DFT results

1. MoPt in Pmma: LAK volume per atom 15.6 Å³/atom
2. AgCd2GaO4 in Pmn21: MACE-MPA-0 (machine-learned potential) formation energy from the elements -1.24 eV per atom
3. LiRhSe2 in R-3m: r2SCAN direction-averaged hole mass m<sub>h</sub> (harmonic mean) 2.003 m0, median of the energy distribution of optical transitions 2.632 eV
4. rhombohedral Rb<sub>4</sub>ZnSb<sub>2</sub> in R-3m: HSE06 calculated minimum direct band gap 1.404 eV